Calculated properties

Formula	Symmetry	System	Functional	Remark	Result	experiment
W3ZrS4Se4	No. 187	-	PBE+D3(BJ)	-	density of states within about 0.4 eV of the Fermi level 0.233 states/eV per atom	-
FeRu	R-3m	-	PET-OMat-S (machine-learned potential)	not the ground state	elastic Debye temperature 434.5 K	-
SnAl2GeO6	No. 146	+1.2% biaxial strain in the (0001) plane	DFT (PBEsol)	-	mean electron effective mass 0.70 electron masses	-
Ti2TaCu6Pt3	Pmm2	-	EAM (force field)	doubtful: it relaxed to a cell whose proportions differ from the given one's by over 8%; without LO-TO splitting	highest zone-center phonon frequency 287 cm⁻¹	-
GeSSe	-	sheet	PET-OMAD-S (machine-learned potential)	without LO-TO splitting	highest zone-center phonon frequency 364 cm⁻¹	-
TaW3Mo2N6	No. 156	+1.6% biaxial strain in the (0001) plane, other dimensions held	DFT (r2SCAN)	-	mean distance to the nearest neighbour 2.199 Å; shortest distance from Mo to its first shell of neighbours 2.233 Å; longest distance from Mo to its first shell of neighbours 2.266 Å	-
CdHfSb2	No. 160	at 1 GPa	DFT (PBE)	-	lattice constant a 4.736 Å; lattice constant c 21.27 Å; density 6.444 g/cm³; mean distance to the nearest neighbour 2.768 Å; mean distance from the Sb site to its 4 nearest neighbours 2.828 Å	-
Ga4C	No. 221	-	DFT (r2SCAN)	-	density of states within about 0.2 eV of the Fermi level 0.415 states/eV per atom; energy relative to the P-43m structure 210.4 meV/atom	-
ZrSi3O8	C2/m	-	DFT (PBE)	without LO-TO splitting	highest zone-center phonon frequency 849 cm⁻¹	-
In2Ga2AlSb5	No. 160	-	DFT (PBE)	without LO-TO splitting	highest zone-center phonon frequency 301 cm⁻¹	-
Co2Ni3Cu2	No. 8	+0.8% uniaxial strain along [001]	DFT (PBEsol)	-	volume 10.7 Å³ per atom	-
RbLiMgF4	No. 123	at 4 GPa	DFT (r2SCAN)	doubtful	hole mass (harmonic mean over directions) 3.456 m_e	-
Ge3SiO8	No. 5	+1% biaxial strain in the (001) plane	DFT (PBEsol)	-	calculated smallest direct gap 3.768 eV	-
ZrC12	No. 225	-	PET-OMat-S (machine-learned potential)	-	formation energy 2.14 eV per atom	-
BaSrRuTiO6	P42/mmc	-	DFT (PBEsol)	-	spin polarisation near the Fermi level -1.62 %	-
GaAlAsSb	No. 156	at 4 GPa	DFT (PBEsol)	-	change in volume -5.663 %	-
Zn5S3SeTe	No. 44	-1% biaxial strain in the (001) plane	WC	-	energy relative to the unstrained cell 0.973 meV/atom; mean in-plane stress, positive in tension -0.793 GPa	-
Cr4GaS8	No. 216	on the lattice of V4GaS8	DFT (PBE)	-	mean distance to the nearest neighbour 2.304 Å; mean distance from the Cr site to its 6 nearest neighbours 2.371 Å	-
CdZnS2	No. 187	started as P-6m2	DFT (PBE)	-	calculated band gap 0.63 eV	-
Ga2AlSb3	No. 119	-	DFT (PBE)	-	volume 30.5 Å³ per atom	-
4H-germanium	-	+3% biaxial strain in the (0001) plane	DFT (PBEsol)	-	energy relative to the unstrained cell 16.68 meV/atom; mean in-plane stress, positive in tension 4.041 GPa	-
In3Al2GaSe6	-	sheet	PBE0@PBE	-	calculated band gap 3.34 eV	-
La3Au3As4	No. 220	-	DFT (r2SCAN)	-	hole mass (harmonic mean over directions) 1.237 m_e	-
Hg2Zn2SeTe3	No. 6	+2% biaxial strain in the (001) plane, other dimensions held	PET-OMAD-S (machine-learned potential)	-	energy relative to the unstrained cell 7.310 meV/atom; mean in-plane stress, positive in tension 1.899 GPa	-
normal spinel manganese gallium oxide	-	-	DFT (r2SCAN)	not the ground state	largest spin moment on one atom 4.464 μB	ordered moment = 3.6 μB (cubic, for Mn, 4.2 K)
MgZn2O3	P3m1	P3m1 order with 17% unlike pairs	PBE+D3	-	energy relative to the P3m1 order with 33% unlike pairs 1.807 meV/atom	-
Ti4Fe2O	No. 12	+0.5% biaxial strain in the (001) plane	PET-OMAD-S (machine-learned potential)	-	energy relative to the unstrained cell 0.457 meV/atom; mean in-plane stress, positive in tension 1.289 GPa	-
In6AlAs5Sb2	Cm	-	PET-OMat-S (machine-learned potential)	-	lowest optical phonon at the zone centre (negative if imaginary) 35.57 cm⁻¹	-
T2-phase sodium metaniobate	-	-	HSE06@PBE	-	calculated band gap 3.51 eV	NaNbO3 (Pbcm): band gap = 3.4 eV (approximate typical value)
ilmenite-type manganese metastannate	-	+0.75% shear strain between [11-20] and [0001]	DFT (PBEsol)	not the ground state	mean distance to the nearest neighbour 2.064 Å; shortest distance from O to its first shell of neighbours 2.058 Å; longest distance from O to its first shell of neighbours 2.331 Å	-
InGaS2	-	sheet	PBE0@PBE	-	electron affinity 3.81 eV	-
nickel monoxide	No. 166	+2% biaxial strain in the (0001) plane	rigid-ion Morse (force field)	-	energy relative to the unstrained cell 8.373 meV/atom; mean in-plane stress, positive in tension 7.099 GPa	-